Relaxed structures from a DFT study of the reaction Si-C + CH3OH → Si-OCH3 + H-C of one molecule with one Si-C bond in amorphous silicon oxycarbide with 9% C and no H (modelled as Si42C10O64)

They can include metastable forms, forms that only their symmetry keeps from distorting, and reference structures, such as a clean host or a free molecule. Many lattices were held, and may come from another functional. Learned potentials proposed many of the starting structures, and made any amorphous part.

A cell of the film with the gas or its products, at a minimum along the reaction's path (11 C, 4 H, 65 O and 42 Si atoms), relaxed in r2SCAN+rVV10:
122
Lattice="11.5211 0.0333 0.2848 0.0338 11.5168 0.5109 0.2905 0.5199 11.7174" pbc="T T T"
O 0.24 8.89 0.533
Si 11.023 0.787 0.663
Si 7.918 7.484 0.693
O 4.826 2.69 0.934
C 4.265 5.563 0.93
O 9.686 1.393 1.382
O 6.968 4.577 1.403
O 1.588 4.521 1.489
O 11.328 6.5 1.519
Si 0.376 3.397 1.559
O 6.595 7.149 1.581
O 2.671 1.311 1.662
Si 9.935 5.658 1.653
O 8.757 8.494 1.668
Si 5.895 5.733 1.867
O 10.431 4.158 2.002
Si 0.511 9.351 2.055
Si 3.943 2.191 2.183
Si 2.923 5.183 2.205
C 0.231 11.18 2.235
O 7.364 1.423 2.394
Si 1.446 0.715 2.591
O 1.971 8.917 2.595
Si 8.882 1.09 2.73
O 9.226 6.306 2.962
O 4.829 1.172 3.082
C 0.716 2.378 3.144
O 2.576 6.501 3.131
C 3.547 3.722 3.23
Si 9.184 7.936 3.158
O 5.579 5.628 3.457
Si 6.29 1.641 3.565
C 10.745 8.739 3.669
O 9.044 11.032 3.659
Si 2.462 7.982 3.83
O 6.289 3.199 3.909
Si 10.557 10.543 3.899
O 9.507 1.81 4.047
Si 2.056 3.257 4.162
Si 5.096 4.237 4.153
O 2.155 11.265 4.245
O 8.099 8.114 4.34
O 3.899 8.597 4.327
Si 10.855 2.423 4.686
O 1.362 4.622 4.738
O 6.784 0.856 4.851
O 10.394 3.913 5.175
O 11.283 10.889 5.323
O 2.511 2.252 5.369
Si 11.179 8.067 5.385
C 1.412 8.479 5.391
Si 1.332 10.396 5.372
O 10.972 6.453 5.492
O 3.599 6.518 5.746
O 5.898 7.739 5.732
Si 7.376 8.336 5.746
O 5.063 4.373 5.767
Si 11.468 4.955 5.773
Si 4.33 7.995 5.77
O 7.308 9.917 6.014
O 11.519 1.762 6.057
Si 1.51 1.406 6.325
Si 6.536 11.253 6.446
O 4.938 10.963 6.485
O 10.314 8.705 6.639
Si 4.155 5.311 6.686
C 1.897 11.111 6.945
O 8.081 7.619 7.023
O 0.236 4.608 7.058
O 2.935 4.443 7.242
Si 1.854 8.098 7.251
H 7.81 4.959 7.411
C 3.67 8.667 7.434
Si 3.679 10.608 7.45
Si 9.261 8.388 7.846
O 7.185 11.795 7.816
O 1.792 1.806 7.878
Si 1.557 4.97 7.925
O 4.979 6.076 7.858
O 1.641 6.601 7.858
O 0.854 8.991 8.233
H 8.94 3.952 8.357
C 7.982 4.471 8.372
Si 0.88 10.594 8.448
H 7.17 3.778 8.607
Si 4.602 7.487 8.6
O 8.677 9.729 8.556
O 3.932 11.619 8.751
Si 2.609 0.837 8.939
O 11.012 11.453 8.947
O 9.841 7.422 8.986
O 6.008 8.13 9.123
Si 7.802 11.001 9.08
H 7.382 6.159 9.195
O 1.554 4.216 9.337
O 8.067 5.497 9.399
O 8.693 0.462 9.459
Si 10.26 0.837 9.613
O 10.451 2.463 9.561
O 1.725 11.037 9.783
O 3.805 7.003 9.926
O 6.469 10.578 9.935
O 10.736 5.108 10.069
O 2.795 1.82 10.184
Si 10.289 6.657 10.344
Si 6.215 9.075 10.448
Si 2.14 3.295 10.541
Si 10.505 3.632 10.733
O 11.668 7.477 10.724
O 3.49 4.142 10.928
O 6.315 4.722 10.891
O 7.648 8.726 11.092
O 8.955 3.756 11.336
O 4.942 8.767 11.423
Si 3.957 7.431 11.496
C 0.54 3.005 11.598
Si 7.883 4.99 11.552
O 10.887 11.96 11.585
Si 4.887 4.503 11.683
C 9.139 6.503 11.831
Si 0.83 7.872 11.821
O 2.43 7.739 11.91

A cell of the film with the gas or its products, at a minimum along the reaction's path (11 C, 4 H, 65 O and 42 Si atoms), relaxed in r2SCAN+rVV10:
122
Lattice="11.5211 0.0333 0.2848 0.0338 11.5168 0.5109 0.2905 0.5199 11.7174" pbc="T T T"
O 0.241 8.912 0.498
Si 10.942 0.777 0.649
Si 8.018 7.577 0.695
C 4.274 5.44 0.772
O 6.922 4.53 0.873
O 4.756 2.596 0.978
O 9.597 1.361 1.369
O 1.611 4.471 1.445
O 0.104 6.563 1.382
Si 0.366 3.389 1.528
O 6.699 7.024 1.465
Si 5.928 5.63 1.607
O 2.618 1.278 1.656
Si 10.195 5.834 1.763
O 8.657 8.631 1.766
O 10.496 4.266 2.004
Si 0.47 9.355 2.044
Si 2.952 5.143 2.133
Si 3.879 2.129 2.23
C 0.171 11.183 2.222
O 7.286 1.316 2.379
Si 1.389 0.702 2.579
O 1.932 8.907 2.571
Si 8.819 1.058 2.73
O 9.351 6.402 3.017
O 2.666 6.494 3.038
O 4.753 1.111 3.142
C 0.679 2.375 3.122
C 3.527 3.705 3.212
O 5.688 5.484 3.209
Si 9.157 8.018 3.205
Si 6.237 1.566 3.567
C 10.733 8.774 3.684
O 9.015 11.022 3.71
Si 2.472 7.96 3.774
O 6.278 3.132 3.853
Si 10.54 10.561 3.916
O 9.457 1.832 4.012
Si 2.022 3.269 4.137
Si 5.118 4.214 4.052
O 2.123 11.247 4.213
O 3.899 8.602 4.277
O 8.078 8.12 4.385
Si 10.812 2.426 4.659
O 1.331 4.649 4.676
O 6.777 0.839 4.865
O 10.364 3.921 5.14
O 2.462 2.26 5.347
Si 1.324 10.373 5.348
O 11.275 10.896 5.335
Si 11.172 8.067 5.382
C 1.414 8.455 5.354
O 10.943 6.458 5.484
O 5.092 4.445 5.654
Si 11.441 4.959 5.733
O 3.575 6.53 5.685
O 5.886 7.732 5.729
Si 4.317 8.005 5.728
Si 7.361 8.337 5.791
O 11.478 1.76 6.029
O 7.279 9.913 6.054
Si 1.47 1.391 6.294
O 4.912 10.979 6.476
Si 6.511 11.251 6.469
Si 4.158 5.322 6.61
O 10.331 8.697 6.657
C 1.879 11.096 6.915
O 0.236 4.586 7.005
O 8.098 7.639 7.05
O 2.955 4.427 7.181
Si 1.857 8.067 7.21
C 3.658 8.664 7.39
Si 3.656 10.595 7.431
O 4.966 6.087 7.785
O 1.646 6.566 7.812
O 7.157 11.796 7.835
O 1.764 1.769 7.85
Si 1.566 4.934 7.863
H 7.433 5.742 7.898
Si 9.286 8.385 7.879
O 0.843 8.951 8.189
H 8.918 4.846 8.319
Si 0.857 10.552 8.401
H 7.31 4.093 8.538
Si 4.629 7.498 8.536
C 7.873 5.032 8.587
O 8.699 9.738 8.563
O 3.903 11.589 8.748
Si 2.559 0.784 8.915
O 10.995 11.42 8.904
O 9.897 7.428 9.03
O 6.011 8.194 9.035
Si 7.808 11.006 9.083
O 1.49 4.157 9.26
O 8.693 0.494 9.431
O 10.499 2.451 9.464
Si 10.265 0.832 9.559
O 1.69 10.974 9.746
O 7.818 5.613 9.924
O 3.825 7.003 9.853
O 6.505 10.571 9.968
O 10.658 5.108 10.114
O 2.665 1.747 10.183
Si 10.437 6.707 10.383
Si 6.298 9.035 10.406
Si 1.973 3.212 10.493
O 0.374 7.362 10.451
O 5.984 4.015 10.599
Si 10.428 3.591 10.661
O 3.265 4.04 10.994
O 7.746 8.716 11.044
Si 7.489 4.486 11.066
O 8.833 3.553 11.151
Si 4.033 7.389 11.418
O 5.071 8.671 11.412
O 10.856 11.961 11.55
C 0.422 2.987 11.573
Si 4.721 4.277 11.605
Si 0.984 7.914 11.834
H 8.852 5.943 11.948
O 2.579 7.868 11.899
C 9.522 6.793 11.978

A cell of the film after the reaction (11 C, 4 H, 65 O and 42 Si atoms), relaxed in r2SCAN+rVV10:
122
Lattice="11.5211 0.0333 0.2848 0.0338 11.5168 0.5109 0.2905 0.5199 11.7174" pbc="T T T"
O 0.239 8.912 0.499
Si 10.941 0.777 0.648
Si 8.018 7.576 0.697
C 4.274 5.44 0.771
O 6.923 4.529 0.871
O 4.755 2.596 0.972
O 9.596 1.363 1.368
O 1.611 4.471 1.443
O 0.106 6.564 1.387
Si 0.366 3.389 1.527
O 6.699 7.022 1.467
Si 5.928 5.628 1.606
O 2.616 1.278 1.653
Si 10.197 5.835 1.766
O 8.654 8.63 1.769
O 10.496 4.266 2.005
Si 0.468 9.355 2.045
Si 2.952 5.143 2.131
Si 3.878 2.13 2.225
C 0.169 11.184 2.222
O 7.286 1.32 2.378
Si 1.388 0.702 2.578
O 1.93 8.907 2.573
Si 8.818 1.059 2.729
O 9.352 6.402 3.019
O 2.667 6.494 3.038
O 4.752 1.111 3.137
C 0.679 2.375 3.12
C 3.527 3.704 3.21
O 5.689 5.48 3.208
Si 9.155 8.017 3.208
Si 6.235 1.564 3.566
C 10.73 8.775 3.685
O 9.013 11.022 3.709
Si 2.471 7.96 3.775
O 6.276 3.13 3.858
Si 10.537 10.562 3.917
O 9.456 1.831 4.011
Si 2.022 3.268 4.135
Si 5.117 4.213 4.052
O 2.122 11.247 4.212
O 3.898 8.603 4.279
O 8.076 8.114 4.389
Si 10.812 2.426 4.657
O 1.331 4.648 4.675
O 6.774 0.83 4.86
O 10.364 3.921 5.137
O 2.462 2.26 5.345
Si 1.322 10.374 5.347
O 11.274 10.897 5.335
Si 11.17 8.067 5.383
C 1.412 8.455 5.354
O 10.943 6.458 5.483
O 5.089 4.448 5.654
Si 11.441 4.958 5.731
O 3.571 6.532 5.685
O 5.884 7.729 5.734
Si 4.316 8.005 5.73
Si 7.361 8.331 5.797
O 11.478 1.761 6.028
O 7.281 9.907 6.059
Si 1.47 1.391 6.292
O 4.911 10.973 6.476
Si 6.511 11.245 6.468
Si 4.153 5.323 6.61
O 10.327 8.696 6.657
C 1.879 11.096 6.914
O 0.233 4.586 7.003
O 8.098 7.63 7.056
O 2.95 4.427 7.177
Si 1.854 8.068 7.21
C 3.654 8.664 7.391
Si 3.654 10.594 7.431
O 1.764 1.77 7.849
O 4.957 6.086 7.788
O 1.643 6.566 7.812
O 7.156 11.794 7.833
Si 1.563 4.934 7.861
H 7.322 5.671 7.918
Si 9.284 8.382 7.881
O 0.841 8.951 8.19
H 8.936 4.991 8.271
Si 0.856 10.553 8.401
Si 4.623 7.5 8.537
H 7.464 4.026 8.569
C 7.89 5.037 8.588
O 8.698 9.737 8.564
O 3.902 11.59 8.746
Si 2.558 0.784 8.914
O 10.994 11.421 8.903
O 9.901 7.431 9.034
O 6.007 8.193 9.036
Si 7.807 11.005 9.082
O 1.489 4.156 9.258
O 8.692 0.496 9.428
O 10.498 2.452 9.462
Si 10.264 0.834 9.558
O 1.69 10.974 9.745
O 7.828 5.619 9.924
O 3.818 7.008 9.855
O 6.505 10.57 9.969
O 10.66 5.109 10.114
O 2.665 1.748 10.181
Si 10.439 6.707 10.387
Si 6.298 9.034 10.406
Si 1.972 3.212 10.491
O 0.378 7.36 10.455
O 5.985 4.022 10.593
Si 10.428 3.591 10.659
O 3.266 4.042 10.989
O 7.745 8.714 11.045
O 8.833 3.553 11.149
Si 7.491 4.489 11.063
Si 4.032 7.391 11.42
O 5.071 8.672 11.414
O 10.854 11.962 11.548
C 0.422 2.987 11.572
Si 4.721 4.279 11.6
Si 0.985 7.914 11.838
O 2.58 7.871 11.906
H 8.856 5.941 11.956
C 9.524 6.793 11.982

A cell of the film with the gas or its products, at a minimum along the reaction's path (11 C, 4 H, 65 O and 42 Si atoms), relaxed in r2SCAN+rVV10:
122
Lattice="11.4653 -0.0098 0.0348 -0.0104 11.7536 -0.1837 0.0364 -0.1831 11.8966" pbc="T T T"
O 1.001 7.808 -0.083
H 0.738 1.104 0.038
Si 0.807 6.202 -0.03
Si 11.243 8.865 -0.012
Si 8.078 8.544 0.164
Si 5.271 9.42 0.306
O 3.255 0.459 0.363
O 10.193 0.724 0.359
Si 2.511 3.931 0.382
Si 5.507 3.9 0.648
O 9.194 5.359 0.575
O 0.28 10.219 0.653
O 1.095 3.313 0.877
Si 8.655 3.877 0.978
C 9.749 8.217 0.996
O 3.877 9.186 1.153
C 6.876 9.448 1.262
C 3.842 3.882 1.648
Si 9.925 6.415 1.577
C 7.746 1.087 1.675
C 0.214 5.841 1.706
C 6.97 4.01 1.818
Si 3.126 0.089 1.957
Si 0.107 3.917 2.036
O 4.073 6.734 1.988
C 9.919 3.128 2.09
Si 7.462 11.125 2.053
Si 9.88 1.204 2.238
Si 0.447 10.744 2.171
O 9.083 10.783 2.197
O 4.589 11.375 2.244
O 11.375 0.478 2.438
O 2.047 10.793 2.377
O 6.757 6.8 2.534
Si 3.698 8.243 2.466
Si 9.597 9.265 2.573
O 2.8 1.469 2.681
Si 6.895 2.386 2.765
Si 3.845 5.352 2.805
Si 6.822 8.396 2.775
O 2.092 8.049 2.899
Si 3.842 2.623 3.078
O 9.293 6.155 3.066
O 11.09 9.635 3.149
O 5.362 2.074 3.25
Si 6.688 5.3 3.169
Si 1.17 6.657 3.17
O 0.778 3.516 3.479
O 8.336 8.695 3.462
O 5.169 4.974 3.644
C 5.199 8.897 3.59
Si 5.166 10.73 3.612
O 6.733 11.203 3.553
Si 9.379 2.991 3.898
O 9.772 1.414 3.966
C 2.439 5.626 4.021
O 7.751 2.833 4.084
O 11.45 6.655 4.358
O 3.184 3.098 4.514
Si 10.019 5.89 4.51
Si 1.823 4.004 4.613
O 7.372 5.358 4.643
O 9.957 4.262 4.767
O 4.147 11.175 4.8
O 4.527 6.94 5.19
Si 5.447 8.225 5.289
Si 3.016 6.55 5.507
O 9.293 6.612 5.756
O 6.912 7.716 5.752
Si 7.701 6.306 5.902
O 2.069 7.839 5.929
O 1.071 4.06 6.071
Si 4.075 10.595 6.316
O 4.939 9.232 6.431
O 3.317 5.708 6.876
O 2.606 10.233 6.899
O 4.904 -0.073 7.322
O 7.426 5.535 7.279
Si 1.915 8.797 7.263
Si 0.821 4.427 7.637
O 0.409 9.132 7.779
O 1.189 5.968 8.078
O 10.757 4.522 8.22
Si 2.765 6.318 8.281
O 2.781 7.942 8.402
O 1.806 3.449 8.501
O 9.396 10.01 8.649
Si 5.676 -0.01 8.709
O 6.519 1.363 8.747
O 10.259 7.294 8.713
Si 10.612 8.877 8.832
O 6.751 10.554 8.801
O 4.469 3.004 8.862
Si 7.387 5.28 8.869
O 6.905 3.811 9.286
Si 10.361 5.751 9.28
Si 3.137 3.723 9.398
O 3.386 5.357 9.418
O 6.313 6.344 9.459
Si 5.889 2.614 9.567
O 8.816 5.431 9.593
Si 8.138 10.451 9.646
O 4.441 0.133 9.774
O 11.03 9.14 10.366
H 11.407 0.101 10.618
O 11.305 5.647 10.633
O 8.175 9.223 10.689
O 8.174 0.112 10.76
H 11.139 1.86 10.923
O 2.944 3.052 10.867
Si 6.041 6.544 11.041
O 5.203 7.935 11.199
Si 4.659 0.389 11.364
C 11.333 0.885 11.376
C 5.772 2.014 11.405
O 5.401 10.715 11.529
O 8.48 2.716 11.556
O 5.491 5.103 11.618
H 9.493 0.211 11.691
O 7.46 6.916 11.735
Si 7.547 1.368 11.771
O 2.274 5.291 11.801

A cell of the film with the gas or its products, at a minimum along the reaction's path (11 C, 4 H, 65 O and 42 Si atoms), relaxed in r2SCAN+rVV10:
122
Lattice="11.4653 -0.0098 0.0348 -0.0104 11.7536 -0.1837 0.0364 -0.1831 11.8966" pbc="T T T"
O 2.188 5.469 -0.06
Si 0.777 6.231 0.021
Si 11.176 8.832 -0.012
O 0.987 7.838 0.063
Si 8.038 8.558 0.205
Si 5.217 9.429 0.339
O 3.26 0.582 0.375
Si 2.462 3.925 0.421
O 0.096 10.287 0.507
O 9.169 5.382 0.616
Si 5.486 3.904 0.683
O 1.038 3.302 0.914
Si 8.626 3.915 1.039
C 9.701 8.217 1.046
O 3.824 9.195 1.188
C 6.821 9.462 1.301
Si 9.895 6.431 1.626
C 3.808 3.892 1.681
C 7.784 1.112 1.76
C 0.182 5.845 1.758
Si 3.043 0.171 1.94
C 6.94 4.037 1.868
O 4.031 6.744 2.023
Si 0.272 10.844 1.999
O 11.074 0.55 2.104
Si 0.075 3.926 2.09
Si 7.397 11.129 2.095
C 9.85 3.199 2.209
O 1.855 10.939 2.23
O 8.983 10.769 2.295
O 4.454 11.377 2.291
Si 9.698 1.329 2.457
Si 3.659 8.254 2.5
O 6.704 6.821 2.571
Si 9.541 9.269 2.608
O 2.749 1.517 2.737
Si 6.874 2.431 2.824
Si 3.807 5.362 2.838
Si 6.774 8.415 2.819
O 2.062 8.078 2.949
Si 3.819 2.65 3.12
O 9.262 6.168 3.116
O 11.048 9.743 3.083
Si 6.647 5.33 3.217
Si 1.143 6.687 3.21
O 5.341 2.081 3.272
O 0.748 3.521 3.533
O 8.292 8.681 3.512
C 5.145 8.916 3.629
Si 5.071 10.748 3.645
O 6.631 11.247 3.57
O 5.132 4.974 3.676
Si 9.347 3.102 4.031
O 9.802 1.517 4.133
C 2.402 5.643 4.061
O 7.722 2.863 4.162
O 11.42 6.736 4.395
O 3.172 3.126 4.562
Si 9.993 5.976 4.567
Si 1.8 4.019 4.66
O 7.332 5.398 4.692
O 9.94 4.352 4.887
O 4.079 11.187 4.858
O 4.522 6.927 5.21
Si 5.401 8.241 5.326
Si 3.006 6.565 5.543
O 9.246 6.705 5.788
O 6.869 7.759 5.798
Si 7.665 6.356 5.949
O 2.092 7.876 5.952
O 1.055 4.06 6.12
Si 4.046 10.611 6.378
O 4.873 9.226 6.475
O 3.302 5.73 6.915
O 2.58 10.271 6.984
O 7.419 5.569 7.322
Si 1.895 8.814 7.298
O 4.925 -0.077 7.359
Si 0.813 4.424 7.69
O 0.366 9.09 7.732
O 1.175 5.967 8.118
O 10.754 4.508 8.283
Si 2.745 6.334 8.322
O 2.752 7.956 8.442
O 1.824 3.452 8.535
O 10.203 7.265 8.592
Si 5.707 0.012 8.744
O 9.389 10.006 8.685
O 6.536 1.393 8.767
Si 10.582 8.848 8.795
H 1.436 0.085 8.934
O 4.488 3.032 8.93
Si 7.382 5.309 8.914
O 6.777 10.586 8.86
O 6.925 3.833 9.333
Si 10.344 5.785 9.288
Si 3.145 3.743 9.446
O 0.772 11.465 9.356
O 3.375 5.38 9.461
O 6.288 6.356 9.498
Si 5.917 2.63 9.616
O 8.807 5.465 9.645
H 11.165 1.497 9.735
Si 8.172 10.484 9.711
O 4.465 0.174 9.803
C 0.218 0.765 10.323
O 10.978 8.899 10.34
O 11.279 5.749 10.66
O 8.16 9.239 10.741
O 8.209 0.124 10.825
H 0.975 1.265 10.936
O 2.938 3.067 10.911
H 10.956 0.289 11.025
Si 6.004 6.555 11.078
O 5.157 7.943 11.234
Si 4.676 0.431 11.393
C 5.826 2.022 11.457
O 8.55 2.718 11.638
O 5.351 10.732 11.582
O 5.466 5.108 11.654
Si 7.64 1.353 11.808
O 7.415 6.931 11.782

A cell of the film with the gas or its products, at a minimum along the reaction's path (11 C, 4 H, 65 O and 42 Si atoms), relaxed in r2SCAN+rVV10:
122
Lattice="11.4653 -0.0098 0.0348 -0.0104 11.7536 -0.1837 0.0364 -0.1831 11.8966" pbc="T T T"
Si 0.829 6.233 -0.068
Si 11.271 8.902 -0.033
Si 8.101 8.556 0.124
O 3.286 0.429 0.348
Si 2.525 3.936 0.349
Si 5.299 9.404 0.26
Si 5.521 3.872 0.614
O 9.196 5.342 0.571
O 0.357 10.219 0.679
O 10.149 0.76 0.775
O 1.096 3.345 0.851
Si 8.676 3.847 0.969
C 9.771 8.246 0.969
O 3.914 9.167 1.107
C 6.885 9.415 1.238
Si 9.926 6.433 1.548
C 7.394 1.017 1.58
C 3.847 3.864 1.631
H 8.472 1.155 1.692
C 0.235 5.902 1.672
C 6.983 3.97 1.826
Si 3.206 0.041 1.94
Si 0.146 4.031 2.001
O 4.07 6.727 1.95
Si 7.435 11.063 2.047
C 10.003 3.186 2.086
Si 0.623 10.646 2.208
O 9.054 10.811 2.238
O 4.69 11.376 2.21
Si 10.522 1.351 2.284
Si 3.714 8.242 2.427
O 2.233 10.641 2.38
O 6.782 6.769 2.509
Si 9.606 9.307 2.55
O 0.37 0.469 2.558
O 2.849 1.407 2.678
Si 6.844 8.365 2.747
Si 6.83 2.358 2.766
Si 3.849 5.351 2.776
O 2.103 8.055 2.868
O 9.314 6.14 3.041
Si 3.818 2.613 3.084
Si 6.691 5.278 3.147
O 11.117 9.638 3.142
Si 1.181 6.677 3.153
O 5.337 2.117 3.356
O 0.793 3.566 3.438
O 8.361 8.664 3.426
O 5.169 4.989 3.625
C 5.21 8.865 3.557
Si 5.19 10.698 3.598
O 6.762 11.145 3.579
Si 9.431 2.975 3.849
O 10.033 1.443 3.894
O 7.837 2.65 4.021
C 2.449 5.641 3.995
O 11.459 6.64 4.341
O 3.143 3.093 4.507
Si 10.029 5.872 4.487
Si 1.816 4.036 4.602
O 7.391 5.281 4.616
O 9.953 4.241 4.753
O 4.144 11.148 4.756
O 4.531 6.929 5.208
Si 5.46 8.207 5.26
Si 3.014 6.553 5.492
O 9.295 6.579 5.734
O 6.925 7.671 5.689
Si 7.704 6.261 5.867
O 2.06 7.838 5.906
O 1.044 4.099 6.045
Si 4.086 10.583 6.278
O 4.975 9.234 6.394
O 3.286 5.694 6.855
O 2.619 10.222 6.862
O 7.421 5.505 7.248
Si 1.918 8.799 7.242
O 4.901 -0.071 7.274
Si 0.81 4.455 7.618
O 0.418 9.138 7.767
O 1.181 5.99 8.078
O 10.748 4.55 8.197
Si 2.763 6.325 8.263
O 2.799 7.948 8.372
O 1.795 3.467 8.468
O 9.403 10.027 8.623
Si 5.683 -0.023 8.658
O 6.498 1.366 8.681
O 10.264 7.323 8.736
O 6.759 10.542 8.734
O 4.456 3.023 8.795
Si 7.392 5.262 8.841
Si 10.62 8.91 8.829
O 6.913 3.793 9.257
Si 10.361 5.771 9.27
Si 3.132 3.731 9.359
O 3.386 5.365 9.398
O 6.317 6.321 9.432
Si 5.867 2.612 9.506
O 8.816 5.433 9.569
Si 8.138 10.472 9.614
O 4.446 0.107 9.728
O 11.047 9.204 10.358
O 11.304 5.65 10.625
O 8.168 9.229 10.649
O 8.119 0.122 10.684
H 10.788 0.119 10.773
O 2.947 3.063 10.831
Si 6.074 6.532 11.016
H 10.839 1.861 11.157
O 5.23 7.917 11.158
Si 4.668 0.369 11.314
C 5.75 2.022 11.325
C 11.032 0.854 11.541
O 5.419 10.697 11.479
O 8.476 2.658 11.59
O 5.531 5.095 11.616
Si 7.508 1.319 11.668
O 7.496 6.916 11.698
O 1.059 7.651 11.749
H 0.624 0.764 11.767
O 2.289 5.303 11.782

A cell of the film after the reaction (11 C, 4 H, 65 O and 42 Si atoms), relaxed in r2SCAN+rVV10:
122
Lattice="11.4653 -0.0098 0.0348 -0.0104 11.7536 -0.1837 0.0364 -0.1831 11.8966" pbc="T T T"
O 2.218 5.42 -0.073
O 0.991 7.775 -0.082
H 0.377 0.911 -0.005
Si 0.797 6.17 -0.025
Si 11.224 8.829 -0.011
Si 8.063 8.499 0.161
Si 5.264 9.349 0.299
O 3.264 0.407 0.381
Si 2.49 3.867 0.385
Si 5.493 3.802 0.642
O 9.16 5.286 0.61
O 0.27 10.179 0.668
O 9.886 0.711 0.792
O 1.058 3.273 0.881
Si 8.635 3.795 1.015
C 9.731 8.188 1.007
O 3.88 9.103 1.148
C 6.859 9.369 1.279
H 6.039 0.745 1.502
C 7.125 0.906 1.59
Si 9.891 6.372 1.587
C 3.816 3.793 1.666
C 0.197 5.828 1.71
C 6.948 3.909 1.867
Si 3.147 -0.002 1.965
Si 0.107 3.946 2.037
O 4.039 6.657 1.982
C 9.948 3.119 2.128
Si 7.429 11.012 2.109
Si 0.545 10.618 2.192
Si 10.347 1.264 2.292
O 9.037 10.78 2.315
O 4.609 11.295 2.26
O 2.147 10.61 2.368
O 0.25 0.438 2.488
O 6.751 6.712 2.547
Si 3.683 8.171 2.462
Si 9.574 9.253 2.586
O 2.808 1.354 2.73
Si 6.815 2.31 2.826
Si 3.815 5.282 2.807
Si 6.811 8.309 2.783
O 2.074 7.991 2.904
Si 3.792 2.553 3.132
O 9.279 6.081 3.08
Si 6.656 5.222 3.187
Si 1.15 6.613 3.186
O 11.09 9.591 3.155
O 5.312 2.069 3.419
O 0.753 3.494 3.478
O 8.328 8.614 3.461
C 5.175 8.796 3.595
Si 5.139 10.626 3.637
O 6.709 11.088 3.62
O 5.135 4.925 3.659
O 9.938 1.361 3.924
Si 9.399 2.92 3.898
C 2.415 5.574 4.028
O 7.8 2.621 4.086
O 11.428 6.588 4.374
Si 10 5.818 4.524
O 3.11 3.035 4.552
Si 1.778 3.971 4.637
O 7.354 5.236 4.657
O 9.928 4.186 4.795
O 4.087 11.069 4.792
O 4.507 6.852 5.241
Si 5.423 8.139 5.298
Si 2.985 6.486 5.524
O 6.893 7.624 5.732
O 9.265 6.533 5.765
Si 7.676 6.215 5.905
O 2.038 7.777 5.934
O 1.008 4.03 6.081
Si 4.04 10.512 6.317
O 4.917 9.156 6.433
O 3.251 5.632 6.891
O 2.573 10.162 6.907
O 4.86 11.612 7.111
O 7.404 5.463 7.29
Si 1.877 8.733 7.271
Si 0.777 4.384 7.655
O 0.37 9.064 7.779
O 1.141 5.923 8.106
O 10.717 4.471 8.242
Si 2.721 6.262 8.298
O 2.751 7.884 8.408
O 1.769 3.403 8.504
O 9.363 9.95 8.646
Si 5.653 -0.082 8.678
O 6.467 1.307 8.692
O 10.217 7.242 8.733
O 4.433 2.973 8.828
Si 10.575 8.827 8.84
O 6.722 10.478 8.761
Si 7.367 5.206 8.879
O 6.896 3.731 9.271
Si 10.329 5.704 9.301
Si 3.106 3.671 9.394
O 3.346 5.308 9.436
Si 5.849 2.552 9.53
O 6.288 6.259 9.474
O 8.788 5.369 9.619
Si 8.101 10.404 9.639
O 4.411 0.054 9.745
O 11.008 9.092 10.37
O 8.09 0.06 10.695
O 11.277 5.61 10.656
O 8.131 9.169 10.683
H 10.671 -0.004 10.851
O 2.92 3.002 10.865
Si 6.042 6.471 11.057
H 10.645 1.755 11.154
O 5.201 7.857 11.203
Si 4.639 0.322 11.328
C 5.744 1.964 11.34
O 5.363 10.634 11.503
C 10.84 0.774 11.595
O 8.45 2.613 11.63
Si 7.531 1.246 11.719
O 5.503 5.032 11.654
O 7.463 6.857 11.74
